DFT results

We ran r2SCAN ΔSCF on a Zn atom (neighbours O at 1.91, 1.96 and 2.02 Å; H at 1.76 Å; nearest metal Ga at 2.93 Å; 1.76 Å from the defect) at an O vacancy holding one H (charge +1; as H on metal; the missing O was bonded to 2 In, 1 Ga and 1 Zn; nearest metals In at 2.0 Å, Zn at 2.1 Å, Ga at 2.2 Å, In at 2.8 Å and Zn at 3.2 Å) in amorphous-phase InGaZnO4 (remark: not checked against measurements; a learned potential made the glass; without the cell's charged background, about 0.2 eV higher per unit of positive charge) and found that its Zn 2p core-level binding energy shift relative to the Zn average in the defect-free film is 0.35 eV.